Simulation summary

sinoite (disilicon dinitride oxide), F on the N site; r²SCAN; off-center displacement of F (charge state 0) 1.26 Å